We ran r2SCAN+U on Ca$_{2}$ZnMn$_{3}$Sn$_{2}$O$_{12}$ (space group P4$_{2}$/n) and found that its net spin moment is 0.6 μB per atom.
We ran r2SCAN meta-GGA on ReMn$_{2}$B (space group Cmcm) and found that its shear elastic modulus is 135 GPa and its modulus of elasticity is 332 GPa.
We ran r2SCAN+U on Ga$_{2}$VO$_{4}$ (space group Imma) and found that its incompressibility is 200 GPa.
We ran PBEsol+DMFT at 600 K with a fixed double counting, paramagnetic on MnFePd$_{6}$ (space group P4/mmm) and found that its DMFT bandgap E$_{g}$ in the PM phase is 0.0 eV, its maximum instantaneous local moment along a single axis (DMFT) is 4.23 Bohr magnetons and its long-time μ$_{loc}$ (DMFT) is 4.15 Bohr magnetons.